Crystal & System & Functional & Remark & Result \\
\hline
dissociation of [Ca(HO$_2$)(H$_2$O)$_6$]⁺ into [Ca(HO$_2$)(OH)(H$_2$O)$_5$] and H⁺ in aqueous solution & ligand, in any protonation state: peroxide & PBE0-D3(BJ)/SMD//B3LYP-D4 with no outer waters and a literature proton hydration energy & the same calculation in ωB97M-V/SMD missed its lab check; the method's mean absolute error on like measurements is 4.1 log units & pKa at 25 °C 17.6 \\
aqueous H⁺ dissociation ([Ti(H$_3$SiO$_4$)(OH)$_3$(H$_2$O)$_2$] = [TiO(H$_3$SiO$_4$)(OH)$_2$]⁻ + 2 H$_2$O + H⁺) & ligand, in any protonation state: silicate & PBE0-D3(BJ)/SMD//B3LYP-D4 with no outer waters and a literature proton hydration energy & the same calculation in ωB97M-V/SMD missed its lab check; the method's mean absolute error on like measurements is 4.1 log units & pKa at 25 °C 4.0 \\
reaction [AlF(H$_2$O)$_5$]²⁺ ⇌ [AlF(OH)(H$_2$O)$_4$]⁺ + H⁺ in aqueous solution & - & ωB97M-V/SMD//B3LYP-D4 with 12 explicit outer waters & this method missed its lab check; the method's mean absolute error on like measurements is 1.6 log units & pKa at 25 °C 5.2; standard Gibbs energy of reaction at 25 °C 29.6 kJ/mol \\
the aqueous equilibrium [Ru(CH3N5)(OH)(H2O)4]²⁺ ⇌ [Ru(CH3N5)(OH)2(H2O)3]⁺ + H⁺ & ligand, in any protonation state: 5-aminotetrazolate & ωB97M-V/SMD//B3LYP-D4 with no outer waters and a literature proton hydration energy & this method missed its lab check; the method's mean absolute error on like measurements is 4.1 log units & pKa at 25 °C -1.5; standard Gibbs energy of reaction at 25 °C -8.5 kJ/mol \\
reaction [WO$_3$(H$_3$SiO$_4$)]⁻(aq) ⇌ [WO$_3$(H$_2$SiO$_4$)]²⁻(aq) + H⁺(aq) & ligand, in any protonation state: silicate & r2SCAN-D4/SMD//B3LYP-D4 with no outer waters and a literature proton hydration energy & the same calculation in ωB97M-V/SMD missed its lab check; the method's mean absolute error on like measurements is 4.0 log units & pKa at 25 °C 13.7 \\
reaction [Ge(C$_4$H$_4$O$_6$)(OH)$_2$(H$_2$O)] + H$_2$O ⇌ [Ge(C$_4$H$_4$O$_6$)(OH)$_3$(H$_2$O)]⁻ + H⁺ in aqueous solution & ligand, in any protonation state: L-tartrate & r2SCAN-D4/SMD//B3LYP-D4 with no outer waters and a literature proton hydration energy & the same calculation in ωB97M-V/SMD missed its lab check; the method's mean absolute error on like measurements is 4.0 log units & pKa at 25 °C 1.2 \\
loss of H⁺ from the neutral complex [AsCl(OH)$_2$] to give [AsOCl(OH)]⁻ in water & - & LC-ωPBE-D3(BJ)/SMD//B3LYP-D4 with no outer waters and a literature proton hydration energy & the same calculation in ωB97M-V/SMD missed its lab check; the method's mean absolute error on like measurements is 4.1 log units & pKa at 25 °C 10.6 \\
reaction [Fe(NH$_3$)(H$_2$O)$_5$]³⁺ ⇌ [Fe(NH$_3$)(OH)(H$_2$O)$_4$]²⁺ + H⁺ in aqueous solution & - & r2SCAN-D4/SMD//B3LYP-D4 with 12 explicit outer waters & the same calculation in ωB97M-V/SMD missed its lab check; the method's mean absolute error on like measurements is 2.6 log units & pKa at 25 °C -0.7 \\